First-principles data

Within r2SCAN+rVV10, I-4 ZnGa2Te4(100) on I-42m Cu2CdSiTe4(001) is found to have an ideal work of separation (W_sep) of 0.328 J/m2, a shortest interatomic distance across the interface of 2.59 Å and an interface dipole Δ of -0.380 eV. Within r2SCAN+rVV10, a fcc Al(111)/rhombohedral Ti5Al2C3(0001) stack is found to have an ideal work of separation (W_sep) of 3.62 J/m2, a shortest interatomic distance across the interface of 2.64 Å and a contact potential difference Φ(Al) − Φ(Ti5Al2C3) of -0.713 eV. Within r2SCAN+rVV10, a rhombohedral InSe(0001)/half-Heusler LiZnN(110) stack is found to have an ideal work of separation (W_sep) of 0.409 J/m2, a shortest interatomic distance across the interface of 2.64 Å and an interface dipole Δ of 0.281 eV. Within r2SCAN+rVV10, Pnma Ca2SiO4(100) on P42/mcm AgTaF6(102) is found to have an ideal work of separation (W_sep) of 1.14 J/m2, a shortest interatomic distance across the interface of 2.26 Å and an interface dipole Δ of -3.40 eV. a hexagonal Be(0001)/orthorhombic SrZrO3(101) stack, coincidence cell 2 was studied in r2SCAN+rVV10 (remark: this method failed a lab check: work of separation), where its ideal work of separation (W_sep) equals 1.34 J/m2. an orthorhombic P(010)/tetragonal CuGaSe2(110) stack was studied in r2SCAN+rVV10, where its ideal work of separation (W_sep) equals 0.254 J/m2, its shortest interatomic distance across the interface equals 3.30 Å and its interface dipole Δ equals 0.0804 eV. Within r2SCAN+rVV10, a bilayer of AlSe (remark: this method failed a lab check: work of separation) is found to have a work of adhesion (Wad) of 0.223 J/m2. Within r2SCAN+rVV10, Fm-3m Mg2Si(110) on F-43m ScAuSn(110) is found to have an ideal work of separation (W_sep) of 2.32 J/m2, a shortest interatomic distance across the interface of 2.69 Å and an interface dipole Δ of -0.654 eV.